Calculated properties

- wurtzite gallium mononitride, phosphorus replacing nitrogen paired with phosphorus replacing nitrogen, charge +1, spin 1/2, about Cs symmetry: HSE06 (remark: this charge is never the stable one) sum of Ga atomic spin populations 0.17 electrons, sum of N atomic spin populations 0.26 electrons, sum of P atomic spin populations 0.57 electrons